Calculated properties

alpha-quartz SiO2 (P3221), interstitial Pd by r²SCAN (remark: the spin is unsure; a lower state may be missing) -> unpaired electrons (charge +2) 2, unpaired electrons (charge +1) 1, unpaired electrons (charge 0) 0.0, unpaired electrons (charge -1) 1, unpaired electrons (charge -2) 0.0, local moment on the Pd atom (charge +2, in its PAW sphere) 1.43 μB
gas-phase ion-pair dissociation e⁻ + GaFI₂ → GaI₂⁺ + F⁻ + e⁻ by CCSD(T)//ωB97X-D3(BJ) (remark: not checked against measurements) -> thermochemical threshold energy at 0 K 9.13 eV
hydroxylated monoclinic HfO2(001), with 7.6 bridging OH per nm², band of the bend of OH bonded to two Hf (the 2nd highest in wavenumber of 3 such; 4 modes per cell) at the reacting site before the step O-H* + HfCl4 → O-HfCl3* + HCl, 1.1 nm² cell by r2SCAN+rVV10 (remark: such values missed their lab check in r2SCAN+rVV10) -> harmonic wavenumber of the band's lowest mode 720 cm-1, harmonic wavenumber of the band's highest mode 732 cm-1
polar orthorhombic HfO₂ with Si substituting for 3.12% of the cations, no applied stress, Hf₃₁SiO₆₄ quasirandom supercell (one configuration), homogeneous reversal via polar-spacer layer interchange by r2SCAN+rVV10 (remark: not checked against measurements; another path to the same state is lower) -> switching barrier 63.4 meV per formula unit
clean Cu(111), C atom (in C3H7Cl2Si; bonded to 2 H, C and Si) of reacted Si(nPr)Cl3 (split into C3H7Cl2Si (on Cu) and Cl (on Cu)), at a coverage of 1.14/nm² by RPBE ΔSCF on r2SCAN+rVV10 geometries (remark: not checked against measurements; other products may be lower) -> core-level C 1s binding-energy shift (relative to C bonded to 2 H, C and Si in gaseous Si(nPr)Cl3, after adding the adsorbate-free surface's work function) -2.03 eV
bare TiN(100), N atom (bonded to C and N, and to Ti of the surface) of intact adsorbed 1,2,4-triazole, coverage 0.86 per nm² by PBEsol ΔSCF on r2SCAN+rVV10 geometries (remark: its lab check passed, but had no case like this) -> core-level N 1s binding energy (from the Fermi level, calibrated to one measured line) 400.48 eV, core-level N 1s binding-energy shift (relative to the substrate's own line) 3.05 eV
P in place of one Si atom in the top plane of the Si/Ti-terminated C54-TiSi2(131) surface, axes a < b < c by r2SCAN+rVV10 on rescaled rev-vdW-DF2 geometries (remark: the same calculation in rev-vdW-DF2 missed its lab check on pure metals) -> substitution energy (P taken from gaseous PH3 minus 3/2 H2, Si returned to solid Si) -1.11 eV, segregation energy (from the like site 4.6 Å deep, negative if this site is favored) -0.47 eV
surface reaction between Al(CH₃)₃Cl* and RuCl₃* giving Al(CH₃)₂Cl* and Ru(CH₃)Cl₃* on ruthenium (0001) by harmonic transition-state theory on rev-vdW-DF2 (remark: this method missed its lab check on barriers; a bond is so stretched that an adsorbate may be little more than its pieces; the barrier may be far too high, as the path may not begin at the reactant's lowest pose; the path may not begin at the reactant's pose; only an estimate, as no saddle converged) -> log10 of the forward rate constant in s⁻¹ (200 °C, per site at unit coverages) -2.1, log10 of the forward rate constant in s⁻¹ (300 °C, per site at unit coverages) 0.8, log10 of the forward rate constant in s⁻¹ (400 °C, per site at unit coverages) 2.8
O vacancy in a stack of orthorhombic Hf0.5Zr0.5O2 between TiN(111) electrodes, interface 2, 8.6 Å between the site and the outermost electrode plane, in o-phase Hf₀.₅Zr₀.₅O₂, nearest neighbours 2 Hf and 1 Zr, 6.3·10¹³ cm⁻² by LAK (remark: one site in one model) -> number of Bader electrons that the electrode gains from the defect -0.01
a-Si₃N₄ with an areal density of 4.3 per nm² for NH₂ and 4.3 per nm² for NH, reaction N-H* + WOCl4 → N-WOCl3* + HCl, 1.16 nm² periodic slab, gas held at 10 Pa by transition-state theory on HSE06-D3(BJ)//r2SCAN+rVV10 (remark: not checked against measurements; its edge-sharing tetrahedra may be unusually reactive; one patch of a glass that a learned potential made; the slab has a lower form) -> Arrhenius activation energy of desorption of the gaseous product (250 °C) 0.25 eV, log10 of the rate constant of desorption of the gaseous product in s⁻¹ (250 °C) 12.2
otherwise bare Si(001)-2×1, band of the Si-H stretch of SiH bonded to Ge and two Si (one mode per cell) at the reacting site after the step SiH2* → SiH* + H* (bridging neighbouring atoms of two dimers in one row (Si and Ge)), cell covering 2.4 square nanometres by GGA-PBEsol (remark: the product may have lower forms) -> harmonic wavenumber 1982 cm-1
gaseous Ga(iPr)2⁻, anion of: diisopropylgallium by ωB97M-V//ωB97X-D3(BJ) -> ground-state spin multiplicity 1
hydroxylated monoclinic ZrO2(-111), with 4.5 bridging OH per nm², surface Zr atom (bonded to 7 O, and to F of the adsorbate; 0.9 Å below the adsorbate-free surface's top heavy atom) beside reacted XeF2 (split into Xe (with no bond to the surface) and 2 × F (on Zr)), coverage 0.75 per nm² by r2SCAN+rVV10 (remark: other products may be lower) -> shortest bond length Zr-O 2.14 Å, longest bond length Zr-O 2.42 Å, bond length Zr-F (to the adsorbate) 1.94 Å
gaseous Ru(NMe2), name: (dimethylamido)ruthenium by CCSD(T)//ωB97X-D3(BJ) (remark: not checked against measurements; not a one-electron transition, so may not be a spectrum's first strong band) -> vertical ionization energy 6.81 eV
amorphous InGaZnO_x (In/Ga/Zn molar ratio 1/3/2), Zn atom (bonded to 4 O at 1.92 to 2.20 Å), pristine structure from quench run 1 by r2SCAN with semicore states (remark: such values missed their lab check; a learned potential made the glass) -> quadrupole coupling C_Q of ⁶⁷Zn 29.2 MHz
Si-substituted anatase TiO₂ (1 Si on Ti sites per 16 formula units), relaxed to zero stress, P4̄m2 symmetry, referred to the ideal anatase cell with a ≤ b by PBEsol on r2SCAN+rVV10 geometries (remark: this method missed its lab check) -> optical permittivity along a 6.65, optical permittivity along b 6.65, optical permittivity along c 6.15
clean W(110), (cyclopentadienyl)tris(dimethylamido)hafnium adsorbed on a full inhibitor layer of octylphosphonic acid (bound by OctPO3H2 → PC8H18O3* + ½ H2; 5.4 per nm²), less one molecule per cell,, cell footprint 1.48 nm² by rev-vdW-DF2//r2SCAN+rVV10 (remark: not checked against measurements; the reference layer relaxed to a lower form) -> molecular adsorption energy (negative if bound) -0.62 eV
Cl substituting for Al at the Σ5 (310)[001] symmetric tilt grain boundary in L12 Al₃Sc, with 0.95 solute atoms per square nanometre by GGA-PBEsol (remark: not checked against measurements) -> segregation energy from the same sort of site in bulk Al3Sc (negative if bound) (most stable site) -1.90 eV
orthorhombic K₂SrIn₇ (Cmcm), structure optimized with r2SCAN, axes chosen so that c > b > a by PBEsol + Boltzmann transport with a constant mean free path (remark: the same calculation in r2SCAN missed its lab check) -> apparent carrier density from the size of the mean Hall coefficient at 295 K 1.46 ×10²² cm⁻³, Hall mobility at 295 K per nm of mean free path 1.09 cm²/(V s)
InFCl₂⁻(g) → InCl₂⁻(g) + F(g) by ωB97M-V//ωB97X-D3(BJ) (remark: not checked against measurements) -> dissociation energy at 0 K 3.61 eV
orthorhombic NiSi (nickel monosilicide) (Pnma), vacancy-mediated silver diffusion, Ni-site species + V_Ni pair, cell setting with b < a < c by optB86b-vdW on r2SCAN geometries (remark: the same calculation in r2SCAN missed its lab check; an upper bound) -> activation energy of diffusion at a fixed vacancy concentration 2.34 eV
amorphous InGaZnO4, O atom (bonded to 1 In, 1 Ga and 2 Zn; 3.91 Å from the defect) at interstitial H (charge -1; as a hydroxyl; nearest metals Ga at 2.4 Å, Ga at 2.5 Å, Ga at 2.7 Å, In at 2.8 Å and Ga at 2.9 Å) by LAK on r2SCAN geometries (remark: such values missed their lab check; a learned potential made the glass; it may ionize in a larger cell; metals trap two of the electrons, and in HSE06 such forms are almost never as stable as charge +1) -> quadrupole coupling C_Q of ¹⁷O -2.59 MHz
amorphous Al₂O₃ surface with an OH density of 7.2 nm⁻², reaction [C2H5S2]* + MoO2Cl2 → Cl* + [C2H5S2]MoO2Cl at a full inhibitor layer of 1,2-ethanedithiol (bound by ethanedithiol + OH* → C2H5S2* + H2O; 2.7 per nm²), 1.11 nm² periodic slab, gas held at 10 Pa by transition-state theory on ωB97M-V//r2SCAN+rVV10 (remark: not checked against measurements; an unconfirmed saddle; one patch of a glass that a learned potential made; the slab has a lower form; with estimated vibrations) -> Arrhenius activation energy of the reaction from the adsorbed state (400 °C) 0.57 eV, log10 of the rate constant of the reaction from the adsorbed state in s⁻¹ (400 °C) 8.9, log10 of the reaction probability per collision (400 °C) -2.0
wurtzite-structure GaN containing 16.7 at.% calcium and 16.7 at.% silicon relative to total cations, (0001) epitaxial film, -2% biaxial strain, alloy modeled by one Ga₃₂Ca₈Si₈N₄₈ SQS by r2SCAN+rVV10 (remark: this method missed its lab check) -> optical permittivity perpendicular to c 5.24, optical permittivity along c 5.47
cubic C (carbon) (Fd3̄m), interstitial oxygen (Oᵢ), electrically neutral by HSE06 (partly with r2SCAN force constants) + T-matrix (remark: not checked against measurements; from a small supercell, whose images affect the defect strongly) -> resonant phonon-scattering frequency 3.9 THz
MgO (Fm-3m), Re on Mg's site by r2SCAN with HSE06 band edges -> lowest stable charge -1 e
CoSi (P213), free-standing 0.66 nm thick (100) film, 12 atomic layers, both faces Co/Si-terminated and cut 0.87 Å above the next Co/Si layer, with 5.2 F atoms/nm² adsorbed in an ordered layer on the top face, 300 K, current along the less conductive in-plane <100> axis by PBEsol on rescaled r2SCAN geometries (remark: not checked against measurements; functionals differ widely on its moments) -> ballistic conductance per width 2.20 G₀/nm, ballistic conductance per cross-sectional area 0.259 ×10¹⁵ S/m², ratio to the bulk's ballistic conductance per area 3.43, ratio to the bulk's conductivity (at the same constant relaxation time) 2.88, share of the ballistic conductance in the majority spin channel 70 %, ratio to the clean film's ballistic conductance (along the same crystal direction) 0.641
O at the coincidence interface of Ru(0001) with β-Si₃N₄(0001), solute coverage 1 atom per 1.58 nm², 25:3 coincidence cell, 30° rotation, Si₃N₄ strained 2.6% and 2.6% by GGA-PBEsol (remark: not checked against measurements; an idealized interface, with no sites tried inside the Si3N4) -> segregation energy from an interstitial site in bulk Ru (negative if bound) (most stable site) -3.16 eV
cristobalite-like germanium diselenide (I4̄2d), arsenic substitutional on germanium (AsGe) by r2SCAN+rVV10 -> Bader charge of the As atom (defect charge +1) 0.61 e, Bader charge of the As atom (defect charge 0) 0.59 e, Bader charge of the As atom (defect charge -1) 0.58 e
gas-phase dissociative ionization e⁻ + ZrCpMe3 → ZrCpMe2 + CH3⁺ + 2 e⁻ by B2GP-PLYP-D3(BJ)//ωB97X-D3(BJ) (remark: not checked against measurements) -> thermochemical threshold energy at 0 K 12.85 eV
4H-silicon carbide, carbon-carbon pair (Cᵢ–Cᵢ), 4H polytype, charge +1, spin 1/2, about Cs symmetry, nucleus: C with 1 C at 1.43 Å and 3 Si at 1.83 to 1.86 Å, 2.38 Å from the atom with the most spin by HSE -> isotropic ¹³C hyperfine coupling a 9.25 MHz, axial ¹³C hyperfine coupling b (A∥ = a + 2b) 9.99 MHz, net spin on the atom (in its Voronoi cell) 0.082 electrons, net s spin on the atom (in its PAW sphere) 0.003 electrons, net p spin on the atom (in its PAW sphere) 0.054 electrons
native oxide of molybdenum, modeled as amorphous MoO₃ with 4.1 OH per nm², reaction butanal → C4H7O* + H* (as an enolate), cell footprint 1.46 nm² by HSE06-D3(BJ)//r2SCAN+rVV10 (remark: r2SCAN+rVV10 missed its lab check on barriers; one patch of a glass that a learned potential made) -> activation barrier (from the adsorbed state) 1.31 eV, transition-state energy (relative to the separated reactants) 0.38 eV